* amorphous indium gallium zinc oxide with an atomic ratio of In:Ga:Zn = 3:1:1, O atom (bonded to 2 In and 2 Ga; to 2 In and 1 Ga without the defect; 3.44 Å from the defect) at interstitial H (charge +1; as a hydroxyl; nearest metals Zn at 2.3 Å, In at 2.6 Å, In at 2.6 Å, In at 2.6 Å and In at 3.0 Å): DFT (r2SCAN) (remark: not checked against measurements; a learned potential made the glass; the structure isn't a minimum in HSE06; includes a lasting rearrangement of the glass; without the cell's charged background, about 0.2 eV higher per unit of positive charge; with the core hole its sign may differ) initial-state O 1s binding-energy shift (relative to its element's mean in the defect-free film) 0.22 eV, initial-state O 1s binding-energy shift (relative to the same atom without the defect) -0.31 eV
* In-Zn-O in the amorphous phase (In:Zn at. ratio 5:1), O atom (bonded to 4 In; 3.16 Å from the defect) at an O vacancy holding one H (charge -1; as H on metal; the missing O was bonded to 3 In; nearest metals In at 1.7 Å, In at 2.0 Å, In at 2.3 Å, In at 2.9 Å and Zn at 3.4 Å): DFT (r2SCAN) (remark: not checked against measurements; a learned potential made the glass; the structure isn't a minimum in HSE06; it may ionize in a larger cell; metals trap two of the electrons, and in HSE06 such forms are almost never as stable as charge +1; without the cell's charged background, about 0.2 eV higher per unit of positive charge; with the core hole its sign may differ) initial-state O 1s binding-energy shift (relative to its element's mean in the defect-free film) -0.49 eV, initial-state O 1s binding-energy shift (relative to the same atom without the defect) -0.41 eV
* amorphous indium gallium zinc oxide with an atomic ratio of In:Ga:Zn = 4:1:1, O atom (bonded to 3 In and 1 Ga; 2.39 Å from the defect) at interstitial H (charge -1; as a hydroxyl; nearest metals In at 2.6 Å, In at 2.7 Å, In at 2.8 Å, Zn at 3.2 Å and In at 3.2 Å): DFT (r2SCAN) (remark: not checked against measurements; a learned potential made the glass; it may ionize in a larger cell; metals trap two of the electrons, and in HSE06 such forms are almost never as stable as charge +1; without the cell's charged background, about 0.2 eV higher per unit of positive charge; with the core hole its sign may differ) initial-state O 1s binding-energy shift (relative to its element's mean in the defect-free film) 0.00 eV, initial-state O 1s binding-energy shift (relative to the same atom without the defect) -0.18 eV
* In-Ga-O in the amorphous phase (In:Ga at. ratio 1:1), O atom (bonded to 1 In and 2 Ga; 3.29 Å from the defect) at interstitial H (charge -1; as H on metal; nearest metals In at 1.8 Å, Ga at 2.9 Å, Ga at 3.0 Å, Ga at 3.2 Å and Ga at 3.3 Å): DFT (r2SCAN) (remark: not checked against measurements; a learned potential made the glass; usually not the lowest form at this charge; without the cell's charged background, about 0.2 eV higher per unit of positive charge; with the core hole its sign may differ) initial-state O 1s binding-energy shift (relative to its element's mean in the defect-free film) -0.59 eV, initial-state O 1s binding-energy shift (relative to the same atom without the defect) -0.24 eV